Computed values

compound; space group; theory; remark; formation energy [eV per atom]
Ta-Ti-Cr-Fe compound Ta₄TiCrFe₂; #123; DFT-r2SCAN; doubtful; -0.01
AgIn₃N₂Se₂; #115; MACE-MPA-0 (machine-learned potential); -; -0.10
BaSeBr; #71; r²SCAN+D4; doubtful: it includes the strain energy of another functional's geometry; -2.17
HfWAg; P4/nmm; PET-OMAD-S (machine-learned potential); -; -0.06
MgSc₃O (magnesium scandium oxide); #221; DFT-r2SCAN; -; -1.35
Au2Mg3; R-3m; RPA@r²SCAN; -; -0.25
HgAlBr4; P-1; rev-vdW-DF2; -; -1.12
WPtNi₄Si₆ (tungsten platinum nickel silicide); #99; DFT-HSE06; doubtful: it includes the strain energy of another functional's geometry; -0.43
ZrMo3Se8; R-3m; SevenNet-l3i5 (machine-learned potential); doubtful: it includes the strain energy of another functional's geometry; -0.67
Mn2Pt3Ni2; Cm; DFT-r2SCAN; -; -0.30
Ta-Os-Fe compound Ta₄OsFe₃; #123; DFT-HSE06; doubtful; -0.12
La₄PbAsTe₂; #10; r²SCAN+rVV10; -; -1.63